Q: What does transition-state theory on r²SCAN+rVV10 give for the reaction O-H* + MoCl5 → O-MoCl4* + HCl at a full inhibitor layer of dichlorodimethylsilane (bound by SiMe2Cl2 + H* → SiC2H6Cl* + HCl; 2.8 per nm²), less one molecule per cell, on OH-terminated amorphous SiO2 (4.1 OH nm⁻²) (supercell area 1.45 nm², p_gas = 10 Pa) (remark: not checked against measurements; one patch of a glass that a learned potential made; the slab has a lower form; with estimated vibrations)?
A: The Arrhenius activation energy of the reaction from the adsorbed state (400 °C) is 0.78 eV, the log10 of the prefactor of the reaction from the adsorbed state in s⁻¹ (400 °C) is 11.6, the log10 of the rate constant of the reaction from the adsorbed state in s⁻¹ (400 °C) is 5.8, the log10 of the reverse rate constant in s⁻¹ (400 °C) is 6.4, the Arrhenius activation energy of desorption of the gaseous product (400 °C) is 0.20 eV and the log10 of the prefactor of desorption of the gaseous product in s⁻¹ (400 °C) is 14.3.

Q: What does transition-state theory on rev-vdW-DF2//r²SCAN+rVV10 give for the reaction O-H* + MoF6 → O-MoF5* + HF at a full inhibitor layer of acetic acid (bound by AcOH + OH* → C2H3O2* + H2O; 5.4 per nm²) on OH-terminated amorphous Al2O3 (7.2 OH nm⁻²) (supercell area 1.11 nm², p_gas = 10 Pa) (remark: not checked against measurements; from a constrained structure, not a true saddle; its electronic state is in doubt; one patch of a glass that a learned potential made; the constraint may raise the top; the reference layer relaxed to a lower form; the slab has a lower form; the true top may be higher; with estimated vibrations)?
A: The Arrhenius activation energy of the reaction from the adsorbed state (400 °C) is 2.86 eV, the log10 of the rate constant of the reaction from the adsorbed state in s⁻¹ (400 °C) is -8.2 and the log10 of the reaction probability per collision (400 °C) is -25.2.

Q: What does transition-state theory on rev-vdW-DF2//r²SCAN+rVV10 give for the reaction [C4H10O3P]H* + MoO2Cl2 → [C4H10O3P]MoO2Cl* + HCl at a full inhibitor layer of butylphosphonic acid (bound by BuPO3H2 + OH* → PC4H10O3* + H2O; 4.5 per nm²) on hydroxylated monoclinic ZrO2(-111) with 4.5 bridging OH nm⁻² (supercell area 1.33 nm², p_gas = 10 Pa) (remark: not checked against measurements; an unconfirmed saddle; the reference layer relaxed to a lower form; with estimated vibrations)?
A: The Arrhenius activation energy of the reaction from the adsorbed state (400 °C) is 0.84 eV, the log10 of the rate constant of the reaction from the adsorbed state in s⁻¹ (400 °C) is 6.2 and the log10 of the reaction probability per collision (400 °C) is -8.0.

Task: estimate the transition-state theory on r²SCAN+rVV10 result for the reaction O-H* + Ru(dmpd)2 → O-Ru(dmpd)* + Hdmpd (Ru(dmpd)2 = bis(2,4-dimethylpentadienyl)ruthenium) on OH-terminated amorphous HfO2 (6.7 OH nm⁻²) (supercell area 1.19 nm², p_gas = 10 Pa) (remark: this method missed its lab check on sticking probabilities; an approximate top, which may be no true saddle; one patch of a glass that a learned potential made; the saddle may be that of another motion).
Answer: Arrhenius activation energy of the reaction from the adsorbed state (250 °C) 1.47 eV, log10 of the prefactor of the reaction from the adsorbed state in s⁻¹ (250 °C) 12.5, log10 of the rate constant of the reaction from the adsorbed state in s⁻¹ (250 °C) -1.6, log10 of the reverse rate constant in s⁻¹ (250 °C) 8.9 and log10 of the reaction probability per collision (250 °C) -6.3